Calculated properties

AlGa3As2Sb2 [P3m1, No. 156], (11-20) slab, film thickness 6.3 Å
functional: GGA-PBE
electron affinity χ: 4.52 eV